Computed values

At the PBEsol+DMFT level, a neutral vacancy on the N sublattice (site 5 of 6) in Ti2HfCr3N6 (#156) (48-atom cell) shows a largest lasting moment of a d shell in the paramagnet of 2.653 μB and a largest instantaneous moment of a d shell of 2.931 μB.

At the PBEsol+DMFT level, Co3Si (#140) shows a largest lasting moment of a d shell in the paramagnet of 0.333 μB, a largest instantaneous moment of a d shell of 1.450 μB and a mass enhancement of the quasiparticles of 1.603.

According to PBEsol+DMFT, a (100) slab of Pd8SbTe2 (#12) (14.2 Å film) has a largest lasting moment of a d shell in the paramagnet of 0.019 μB, a largest instantaneous moment of a d shell of 0.696 μB and a mass enhancement of the quasiparticles of 1.041.

At the PBEsol+DMFT level, the (10-11) surface of Mn2Te3 (P63/mcm) (6.1 Å film) shows a largest lasting moment of a d shell in the paramagnet of 3.657 μB and a largest instantaneous moment of a d shell of 3.790 μB.

At the PBEsol+DMFT level, orthorhombic NiGe (Pnma) shows a largest lasting moment of a d shell in the paramagnet of 0.022 μB, a largest instantaneous moment of a d shell of 0.985 μB and a mass enhancement of the quasiparticles of 1.157.

At the PBEsol+DMFT level, Fe3MnSe4 (#111) shows a largest lasting moment of a d shell in the paramagnet of 1.977 μB and a largest instantaneous moment of a d shell of 2.573 μB.

According to PBEsol+DMFT, CuSrO4 (#2) has a largest lasting moment of a d shell in the paramagnet of 0.000 μB and a largest instantaneous moment of a d shell of 0.823 μB.

At the PBEsol+DMFT level, neutral Cu in an interstitial position in VZrSi2O7 (#5) (33-atom cell) shows a largest lasting moment of a d shell in the paramagnet of 2.920 μB and a largest instantaneous moment of a d shell of 2.995 μB.

According to PBEsol+DMFT, a substitutional Si impurity at the Ge site (next to 6 Pd and 3 Sc) in PdScGe (#157) (1 in 9) has a largest lasting moment of a d shell in the paramagnet of 0.027 μB and a largest instantaneous moment of a d shell of 0.770 μB.

At the PBEsol+DMFT level, a substitutional Fe impurity at the Co site (next to 9 Co and 3 Ni) in NiPdCo3 (#160) (16.7% Fe) shows a largest lasting moment of a d shell in the paramagnet of 1.983 μB and a largest instantaneous moment of a d shell of 2.472 μB.

According to PBEsol+DMFT, a neutral Sn-on-Se antisite (next to 2 Mn, 1 Sn and 1 Zn) in MnZnSnSe4 (Imma) (28-atom cell) has a largest lasting moment of a d shell in the paramagnet of 4.441 μB and a largest instantaneous moment of a d shell of 4.488 μB.

According to PBEsol+DMFT, a substitutional In impurity at the Mo site in MoCs2Br6 (#225) (1 in 4) has a largest lasting moment of a d shell in the paramagnet of 1.665 μB and a largest instantaneous moment of a d shell of 2.189 μB.